DFT results

tetragonal CaF2 (P42/mnm, no. 136) by DFT-r2SCAN => G 23.0 GPa, E-modulus 62.3 GPa, ν 0.35, theoretical density 2.73 g/cm³, incompressibility K 69.8 GPa, A^U 6.3 [experimental value: CaF2 (Fm-3m): shear modulus = 42.7 GPa, Young's modulus = 98.6 GPa; CaF2 (fluorite, Fm-3m): Poisson's ratio = 0.29, density = 3.181 g/cm³ (293 K, X-ray density); CaF2 (phase not stated): bulk modulus = 90 GPa (300 K, cubic, from single-crystal elastic constants)]